Task: estimate the SCAN+rVV10 result for a (110) slab of Pd2AuBi (space group Fm-3m, no. 225) (thickness t = 4.6 Å) (remark: doubtful: it includes the strain energy of another functional's geometry).
Answer: E_surf 1.05 J m⁻²

Task: estimate the PBEsol result for FrK2NbO4 (space group I-42m, no. 121).
Answer: static relative permittivity 11.4